First-principles data

crystal & functional & remark & σ(ΔE$_{rxn}$) over sites for filling V_O from ½F$_{2}$ (q = 0 → +1, E$_{F}$ = E$_{C}$) [eV] & σ(ΔE$_{rxn}$) over sites for filling V_O from ½F$_{2}$ (q = +2 → +1, E$_{F}$ = E$_{C}$) [eV] \\
\hline
F_O in amorphous Ga-Zn oxide (Ga:Zn = 5:1) & r2SCAN meta-GGA & a learned potential made the glass; not checked against measurements; the sites that gave a value needn't be typical & 0.57 & 0.39 \\